Simulation summary

- CoNi2Sn4 (No. 166), Fe-on-Ni substitution, substituted fraction x = 1/8: SOGGA (remark: doubtful: it includes the strain energy of another functional's geometry) substitution energy E_sub 0.84 eV
- L12 AuCu3 (No. 221), Co-on-Au substitution, substituted fraction x = 1/8: r2SCAN substitution energy E_sub 0.70 eV
- Sn3Ge5Si4 (No. 8), In-on-Sn substitution (next to 3 Ge and 1 Sn), substituted fraction x = 1/9: TPSS (remark: doubtful: it includes the strain energy of another functional's geometry) substitution energy E_sub 0.45 eV
- Sc4AsSe3 (No. 139), Si-on-As substitution, substituted fraction x = 1/4: TM (remark: doubtful: it includes the strain energy of another functional's geometry) substitution energy E_sub 1.07 eV